compound  space group  theory  result
LaRh4Cu  P-6m2  r²SCAN  permittivity at 633 nm (ε1) -9.2; permittivity at 633 nm (ε2) 28
Fe2BaAs2  I4/mmm  r²SCAN  absorption of a small sphere in water (400 to 700 nm) 16 μm²/μm³; absorption of a small sphere in water (700 to 1350 nm) 2.7 μm²/μm³
Al2Pd2Y  I4/mmm  r²SCAN  volume 18.5 Å³/atom
Cs2GeO3  P21/c  r²SCAN  distance to the next valence band 0.00 eV
Co2HgKCl8  P-1  r2SCAN+U+rVV10  sizes of spin moments (with spin-orbit coupling, Co) 2.66 μB
Zn2Ru4ZrGe  P4/mmm  r²SCAN  field gradient Vzz (Zr) 0.55 ×10²¹ V/m²; field gradient's asymmetry (Zr) 0.00; quadrupole coupling size (Zr) 2.34 MHz; highest NQR line (Zr) 0.702 MHz; field gradient Vzz (Ru) -1.83 ×10²¹ V/m²; field gradient's asymmetry (Ru) 0.28
CaBi2(O2)(PO4)2  Fdd2  r²SCAN  mean Bader charge (Ca) 1.68 e; mean Bader charge (Bi) 2.09 e; mean Bader charge (P) 3.87 e; mean Bader charge (O) -1.36 e
Sn3Au6Ca2  P-62m  r²SCAN  states at the Fermi level 0.36 per eV per atom
Sc3Pd5In  P63/mcm  r²SCAN  quadrupole coupling size (In) 21.6 MHz; highest NQR line (In) 3.61 MHz
GdLiCs2I6  Fm-3m  HSE  computed least direct gap 3.78 eV; computed band gap with spin-orbit coupling 3.42 eV
MoKBr6  C2/c  r²SCAN  Curie temperature 23 K; mean field temperature 33 K; Curie Weiss temperature 33 K; magnon bandwidth 31 meV
Zn2MgCa2  Cmmm  r²SCAN  resistivity times mean free path along worst axis 23.4 ×10⁻¹⁶ Ω m²
C9H12ClN3O4  P-1  r2SCAN+rVV10 shifted to the HSE06 gap  refractive index at long wavelengths 1.83; electronic permittivity 3.35; refractive index at 589 nm 1.92; birefringence at long wavelengths 0.500; birefringence at 589 nm 0.647; Abbe number 10
C4H10HgS2  C2/c  r2SCAN+rVV10  distance to the next valence band 0.00 eV
Co2Fe3P6TeO24  P1  r2SCAN+U  elastic constant (C24) -7.7 GPa; elastic constant (C25) -3.3 GPa; elastic constant (C26) -17.3 GPa; elastic constant (C34) -8.9 GPa; elastic constant (C35) -14.4 GPa; elastic constant (C36) -8.6 GPa
Sn8Ga3In3  Immm  r²SCAN  states at the Fermi level per eV per atom of its element (In 5s) 0.14; states at the Fermi level per eV per atom of its element (In 5p) 0.34; states at the Fermi level per eV per atom of its element (Ga 4s) 0.13; states at the Fermi level per eV per atom of its element (Ga 4p) 0.23; states at the Fermi level per eV per atom of its element (Sn 5s) 0.078; states at the Fermi level per eV per atom of its element (Sn 5p) 0.45